| Crystal | Symmetry | System | Method | Remark | Result |
|---|---|---|---|---|---|
| bare Co(0001) | - | N atom (bonded to H and 2 C, and to Co of the surface) of intact adsorbed pyrrole, coverage 1.19 per nm² | PBEsol ΔSCF on r2SCAN+rVV10 geometries | not checked against measurements | core-level N 1s binding-energy shift (relative to N bonded to H and 2 C in gaseous pyrrole, after adding the adsorbate-free surface's work function) -0.96 eV |
| c-silicon | - | complex formed by substitutional nitrogen and nickel in an interstitial position, charge +1, atom: N with 3 Si at 1.88 to 1.93 Å and 1 Ni at 1.93 Å, part of the defect | HSE06 ΔSCF on r2SCAN geometries | such values missed their lab check; one k-point can split like atoms by about 0.3 eV | N 1s binding energy minus that of nitrogen substituting for silicon in charge state -1 1.58 eV |
| Si3N4 film on the Si(001) substrate | - | N atom (bonded to 3 Si at 1.71 to 1.76 Å; 2.6 Å from the defect's centre; 0.1 Å into the amorphous Si3N4 from the interface) at an N dangling bond (backed by two Si) with O in place of the N (charge 0; 0.6 Å into the amorphous Si3N4 from the interface) in a stack | r2SCAN ΔSCF on HSE06 geometries | atoms' shifts narrowly missed their lab check; one small model of the interface | N 1s core-level shift relative to the same atom in the defect-free structure -0.22 eV |
| pristine Rh(111) | - | N atom (bonded to N and C, and to Rh of the surface) of intact adsorbed benzotriazole, coverage 1.01 per nm² | RPBE ΔSCF on r2SCAN+rVV10 geometries | not checked against measurements | core-level N 1s binding-energy shift (relative to N bonded to N and C in gaseous benzotriazole, after adding the adsorbate-free surface's work function) -1.49 eV |
| bare NiSi(010), in the setting Pnma, whose b is the shortest axis | - | N atom (bonded to O and Co, and to Si and Ni of the surface) of intact adsorbed Co(CO)3(NO), coverage 0.89 per nm² | RPBE ΔSCF on r2SCAN+rVV10 geometries | not checked against measurements; the thin slab distorts; the surface is metastable, as it has a lower form; partly dissociated, with a bond stretched by over 18%; a bond of the surface opens | N 1s core-electron binding energy shift (ΔCEBE) from the N with bonded neighbours O and Co in Co(CO)3(NO) vapour, once the pre-adsorption work function is added to the surface value -5.08 eV |
| dried a-SiO2 with strained, exposed Si atoms and 1.4 free OH groups per nm² | - | N atom (in C4H10N; bonded to 2 C, and to Si of the surface) of reacted SiH2(NEt2)2 (split into C4H12NSi (on O) and C4H10N (on Si)), coverage 0.69 per nm² | PBEsol ΔSCF on r2SCAN+rVV10 geometries | not checked against measurements; one small patch, and a learned potential made the glass; the surface is metastable, as it has a lower form; other products may be lower | core-level N 1s binding-energy shift (relative to N bonded to 2 C and Si in gaseous SiH2(NEt2)2) 0.34 eV |
| Si3N4(0001) (β phase, NH2: 6.0 nm⁻², NH: 6.0 nm⁻²) | - | N atom (in F5H5HfN3W; bonded to 3 H and Hf; donating an H bond to F, donating an H bond to N) of the adsorbed product of the step Hf-N-H* + WF6 → Hf-N-WF5* + HF (earlier: HfCl4 binds at N-H and loses Cl as HCl, then NH3 replaces the grafted group's Cl with NH2, releasing HCl (three times)), coverage 0.67 per nm² | PBEsol ΔSCF on r2SCAN+rVV10 geometries | not checked against measurements; the product may have lower forms | XPS chemical shift of N 1s vs. N bonded to 3 H in NH3(g) -1.69 eV |
| hydroxylated monoclinic ZrO2(-111), with 4.5 bridging OH per nm² | - | N atom (in C6H18N3O3Zr; bonded to 2 C and Zr) of the adsorbed product of the step O-Zr(NMe2)3* + O3 → O-Zr(NMe2)2(NMeCH2-OOOH)* (earlier: Zr(NMe2)4 binds at O-H and loses NMe2 as HNMe2), coverage 0.75 per nm² | HSE06 ΔSCF on r2SCAN+rVV10 geometries | not checked against measurements; the product may have lower forms | N 1s core-level shift relative to N bonded to 2 C and Zr in gas-phase Zr(NMe2)4 -0.49 eV |
| Si3N4 on GaN(1-100) | - | N atom (bonded to 4 Ga at 1.94 to 1.96 Å; 6.3 Å into the GaN from the interface) in a stack | PBEsol ΔSCF on HSE06 geometries | atoms' shifts narrowly missed their lab check; one small model of the interface | ΔEB(N 1s) referenced to the average line position inside the GaN 0.00 eV; initial-state contribution to the N 1s core-level shift relative to the mean line inside the GaN 0.00 eV; N 1s final-state shift vs. the mean BE inside the GaN layer 0.00 eV |
| pristine Ru(0001) | - | N atom (bonded to 2 H and C, and to Ru of the surface) of intact adsorbed BuNH2, coverage 0.99 per nm² | RPBE ΔSCF on r2SCAN+rVV10 geometries | not checked against measurements | core-level N 1s binding-energy shift (relative to N bonded to 2 H and C in gaseous BuNH2, after adding the adsorbate-free surface's work function) -0.12 eV |
| TiN(001)/a-Al2O3/TiN(001) stack with 5.2 extra O atoms per nm² | - | N atom (bonded to 6 Ti at 2.10 to 2.15 Å; 3.0 Å from the defect's centre; 2.2 Å into the electrode from the electrode's outer plane) at an N vacancy (4.3 Å into the electrode from the electrode's outer plane) in a stack | r2SCAN ΔSCF | atoms' shifts narrowly missed their lab check; one small model of the interface; the stack has a lower, rebuilt form | N 1s core-level shift relative to the same atom in the defect-free structure 0.10 eV |
| disilicon dinitride oxide (Si2N2O) | Cmc21, No. 36 | complex formed by a nitrogen-on-oxygen antisite and hydrogen in an interstitial position, charge 0, atom: N with 1 H at 1.02 Å and 2 Si at 1.71 Å, part of the defect | r2SCAN ΔSCF | such values missed their lab check | N 1s core-level shift relative to the perfect crystal 0.10 eV; initial-state N 1s binding-energy shift with respect to the pristine crystal -0.10 eV; core-hole screening component of the nitrogen 1s XPS chemical shift vs. the defect-free crystal 0.20 eV |
| bare wurtzite ZnO(10-10) | - | N atom (in C2H6N; bonded to 2 C, and to 2 Zn of the surface; one of 2 alike) of the adsorbed product of the step Hf(NMe2)3* → Hf(NMe2)2* + NMe2* (earlier: Hf(NMe2)4 dissociates at its bond to NMe2), coverage 0.75 per nm² | r2SCAN ΔSCF on r2SCAN+rVV10 geometries | not checked against measurements; the product may have lower forms | core-level shift (CLS) of N 1s referenced to the N atom with 2 C and one Hf as nearest neighbors in an isolated Hf(NMe2)4 molecule 0.60 eV; initial-state term of ΔEB(N 1s), referenced to N coordinated to 2 C and Hf in the free Hf(NMe₂)₄ molecule 1.83 eV; ΔBE_final-state(N 1s) vs. N bonded to 2 C and Hf in Hf(NMe2)4(g) -1.23 eV |
| bare Cu(111) | - | N atom (bonded to 2 H and N, and to Cu of the surface) of intact adsorbed Me2NNH2, coverage 1.14 per nm² | r2SCAN ΔSCF on r2SCAN+rVV10 geometries | not checked against measurements | core-level N 1s binding-energy shift (relative to N bonded to 2 H and N in gaseous Me2NNH2, after adding the adsorbate-free surface's work function) 0.12 eV; initial-state part of the N 1s shift (relative to N bonded to 2 H and N in gaseous Me2NNH2, after adding the adsorbate-free surface's work function) 3.10 eV; final-state (screening) part of the N 1s shift (relative to N bonded to 2 H and N in gaseous Me2NNH2, after adding the adsorbate-free surface's work function) -2.98 eV |
| hydroxylated monoclinic HfO2 (-111) facet with 2.3 terminal OH and 2.3 μ-OH groups per nm² | - | N atom (bonded to 2 C and Hf, and to Hf of the surface) of intact adsorbed HfCp(NMe2)3, coverage 0.76 per nm² | r2SCAN ΔSCF on r2SCAN+rVV10 geometries | not checked against measurements | nitrogen 1s binding energy relative to that of N bonded to 2 C and one Hf in cyclopentadienyl tris(dimethylamino)hafnium vapour 0.84 eV; initial-state N 1s binding-energy shift vs. N bound to 2 C and Hf in gas-phase CpHf(NMe2)3 1.86 eV; N 1s XPS shift, final-state part (ref. N bonded to 2 C and 1 Hf in HfCp(NMe2)3 gas) -1.02 eV |
| clean NiAl(110) | - | N atom (bonded to 2 H, and to Al and Ni of the surface) of intact adsorbed NH2, coverage 1.08 per nm² | r2SCAN ΔSCF on r2SCAN+rVV10 geometries | not checked against measurements | shift in N 1s core ionisation energy (binding energy plus adsorbate-free surface work function) relative to nitrogen attached to 3 H in NH3 gas -2.69 eV; initial-state component of the N 1s XPS chemical shift with respect to N coordinated by 3 H in gaseous NH3, after addition of the adsorbate-free substrate's work function 1.56 eV; screening contribution to the N 1s binding energy shift with respect to N bound to 3 H in gaseous NH3, with the work function of the adsorbate-free surface added -4.25 eV |
| pristine Ir(111) | - | N atom (in C4H10NSi; bonded to 2 C and Si) of reacted SiH3(NEt2) (split into C4H10NSi (on Ir) and 3 × H (on Ir)), coverage 0.98 per nm² | r2SCAN ΔSCF on r2SCAN+rVV10 geometries | not checked against measurements; other products may be lower | core-level N 1s binding-energy shift (relative to N bonded to 2 C and Si in gaseous SiH3(NEt2), after adding the adsorbate-free surface's work function) -0.24 eV; initial-state part of the N 1s shift (relative to N bonded to 2 C and Si in gaseous SiH3(NEt2), after adding the adsorbate-free surface's work function) 1.89 eV; final-state (screening) part of the N 1s shift (relative to N bonded to 2 C and Si in gaseous SiH3(NEt2), after adding the adsorbate-free surface's work function) -2.13 eV |
| hydroxylated hexagonal La2O3(0001) with a surface OH concentration of 10.0 × 10¹⁴ cm⁻² | - | N atom (in C9H17N2Zr; bonded to 2 C and Zr; accepting an H bond from O; one of 2 alike) of the adsorbed product of the step O-H* + ZrCp(NMe2)3 → O-Zr(C5H5)(NMe2)2* + HNMe2, coverage 0.83 per nm² | r2SCAN ΔSCF on r2SCAN+rVV10 geometries | not checked against measurements; one of several forms of this termination; the surface is metastable, as it has a lower form; the product may have lower forms; a little less sure, as it converged slowly | N 1s XPS peak shift on the binding-energy scale, referenced to the N site bonded to 2 C and Zr in the gas-phase ZrCp(NMe2)3 precursor -1.84 eV; final-state (screening) part of the N 1s shift (relative to N bonded to 2 C and Zr in gaseous ZrCp(NMe2)3) -0.81 eV |
| pristine Mo(110) | - | N atom (bonded to 3 Si, and to Mo of the surface) of intact adsorbed trisilylamine, coverage 0.89 per nm² | PBEsol ΔSCF on r2SCAN+rVV10 geometries | not checked against measurements; partly dissociated, with a bond stretched by over 18%; at best metastable, as a reacted form is lower | shift in N 1s core ionisation energy (binding energy plus adsorbate-free surface work function) relative to nitrogen attached to 3 Si in SiH3(NSi2H6) gas -1.69 eV |
| wurtzite AlN | P63mc | Li on Al's site, charge -2, atom: N with 3 Al at 1.81 to 1.82 Å and 1 Li at 2.02 Å, 2.0 Å from the defect | r2SCAN ΔSCF | such values missed their lab check | N 1s core-level shift relative to the perfect crystal -2.14 eV; initial-state N 1s binding-energy shift with respect to the pristine crystal -2.11 eV; core-hole screening component of the nitrogen 1s XPS chemical shift vs. the defect-free crystal -0.03 eV |
| 4H-silicon carbide | - | complex formed by a nitrogen substitutional on carbon and a phosphorus substitutional on silicon, 4H polytype, charge 0, on the C site with 4 Si at 1.88 to 1.90 Å and the Si site with 4 C at 1.88 to 1.89 Å, atom: N with 3 Si at 1.78 Å, part of the defect | PBEsol ΔSCF on r2SCAN geometries | such values missed their lab check | N 1s binding energy minus that of nitrogen substituting for carbon in charge state +1 -1.78 eV |
| GaN/SiO2 heterostructure formed on the polar surfaces of GaN | - | N atom (bonded to 1 Si at 1.84 Å and 3 Ga at 1.97 to 2.06 Å; 2.4 Å from the defect's centre; 0.3 Å into the GaN from the interface at the N face (000-1) of GaN) at interstitial H (charge -1; 2.0 Å into the GaN from the interface at the N face (000-1) of GaN) in a stack | HSE06 ΔSCF | atoms' shifts narrowly missed their lab check; one small model of the interface | N 1s core-level shift relative to the same atom in the defect-free structure -1.04 eV |
| amorphous InGaZnO4 surface at a coverage of 6.9 OH per nm² | - | N atom (bonded to 2 C and Hf; accepting an H bond from O; one of 2 alike) of intact adsorbed Hf(NMe2)4, coverage 0.86 per nm² | PBEsol ΔSCF on r2SCAN+rVV10 geometries | not checked against measurements; one small patch, and a learned potential made the glass; the surface is metastable, as it has a lower form | core-level shift (CLS) of N 1s referenced to the N atom with 2 C and one Hf as nearest neighbors in an isolated Hf(NMe2)4 molecule -0.48 eV |
| amorphous Al2O3 surface at a coverage of 7.2 OH per nm² | - | N atom (bonded to 2 C and Al, and to Al of the surface) of intact adsorbed Al(NMe2)3, coverage 0.90 per nm² | HSE06 ΔSCF on r2SCAN+rVV10 geometries | not checked against measurements; one small patch, and a learned potential made the glass; the surface is metastable, as it has a lower form; at best metastable, as a reacted form is lower; a bond of the surface opens | Eb(N 1s) − Eb(1s of N bonded to 2 C and Al in gaseous Al(NMe2)3) 0.48 eV |